1. rhombohedral vanadium disulfide (#160): PBEsol+SOC density of states within about 0.2 eV of the Fermi energy 0.568 states/eV per atom, maximum spin magnetic moment on a single atom 0.724 μ_B, highest atom-resolved orbital moment mL in absolute value 0.005 μ_B
2. tetragonal GaCu2BaS4 (#121): TPSS density of states within about 0.2 eV of the Fermi energy 0.484 states/eV per atom
3. TiAl3-type InPd3, +0.75% uniaxial strain along [110]: HSE06 density of states within about 0.2 eV of the Fermi energy 0.270 states/eV per atom, ⟨vF⟩ 9.405 10⁵ m/s, strain-induced change in total energy 0.258 meV/atom, applied uniaxial stress (σ > 0 for tension) 0.689 GPa
4. La2Au3Si (Pmm2): PBEsol density of states within about 0.2 eV of the Fermi energy 0.605 states/eV per atom, G_VRH 28.62 GPa, Hill-averaged Young's modulus 77.49 GPa, free-carrier plasma energy averaged over all directions 3.621 eV, ρ0λ averaged over transport directions 17.81 10⁻¹⁶ Ω m², Poisson's ratio (Hill) 0.354
5. rhombohedral AgBa2 (#166): HSEsol density of states within about 0.2 eV of the Fermi energy 0.940 states/eV per atom, ⟨vF⟩ 3.941 10⁵ m/s
6. trigonal Mo3STe5 (#156): r2SCAN+rVV10 density of states within about 0.2 eV of the Fermi energy 0.353 states/eV per atom
7. rhombohedral Mo4Ti (#166), on the lattice of CrMo4: WC density of states within about 0.2 eV of the Fermi energy 0.535 states/eV per atom
8. monoclinic AlPtF6 (#12): vdW-DF3-opt2 density of states within about 0.2 eV of the Fermi energy 0.681 states/eV per atom
9. hexagonal InHf4MgN2 (#187): r2SCAN+SOC density of states within about 0.2 eV of the Fermi energy 0.397 states/eV per atom
10. cubic tungsten dioxide (#225), -0.5% biaxial strain in the (001) plane: HSE06 density of states within about 0.2 eV of the Fermi energy 0.471 states/eV per atom, ⟨vF⟩ 2.521 10⁵ m/s, strain-induced change in total energy -40.59 meV/atom, mean in-plane stress σ∥ (positive = tensile) 11.35 GPa
11. orthorhombic GaNb (#63): r2SCAN density of states within about 0.2 eV of the Fermi energy 0.248 states/eV per atom, ⟨vF⟩ 4.596 10⁵ m/s
12. rhombohedral GaIn3Te6 (#146): HSE06 density of states within about 0.2 eV of the Fermi energy 0.105 states/eV per atom
13. cubic FeCa4 (#221), on the lattice of Ca4Pt: LDA density of states within about 0.2 eV of the Fermi energy 1.204 states/eV per atom, spin polarization around the Fermi energy -40.92 %, maximum spin magnetic moment on a single atom 2.175 μ_B
14. orthorhombic Hg2SeTe (#59), on the lattice of Sn2SeTe: r2SCAN (remark: doubtful) density of states within about 0.2 eV of the Fermi energy 0.609 states/eV per atom
15. TaPt2 (Cmcm), +0.75% uniaxial strain along [100]: OFR2 density of states within about 0.2 eV of the Fermi energy 0.388 states/eV per atom, strain-induced change in total energy 0.992 meV/atom, applied uniaxial stress (σ > 0 for tension) 2.676 GPa
16. Hf3S2Se3Te (P3m1): HSE06 density of states within about 0.2 eV of the Fermi energy 0.121 states/eV per atom
17. hexagonal Al3PdCa3Ge2 (#189): LDA (remark: doubtful) density of states within about 0.2 eV of the Fermi energy 0.395 states/eV per atom
18. orthorhombic Ta3NbSi2 (#42): HSE06 density of states within about 0.2 eV of the Fermi energy 0.404 states/eV per atom
19. hexagonal RhZr3Si3Ge2 (#189): r2SCAN+SOC (remark: doubtful) density of states within about 0.2 eV of the Fermi energy 0.473 states/eV per atom
20. trigonal TaZr2HfN4 (#156): WC density of states within about 0.2 eV of the Fermi energy 0.351 states/eV per atom
21. Ta6GeSi2 (P-62m): LDA density of states within about 0.2 eV of the Fermi energy 0.845 states/eV per atom
22. rhombohedral Ir3Sr2Ge (#166): rMS-RPBEl density of states within about 0.2 eV of the Fermi energy 0.704 states/eV per atom
23. tetragonal Ga2In2Ba (#139), +2.4% biaxial strain in the (110) plane: PBEsol density of states within about 0.2 eV of the Fermi energy 0.290 states/eV per atom, strain-induced change in total energy 8.290 meV/atom, mean in-plane stress σ∥ (positive = tensile) 2.067 GPa
24. Zr2S2SeTe (P3m1): LDA density of states within about 0.2 eV of the Fermi energy 0.226 states/eV per atom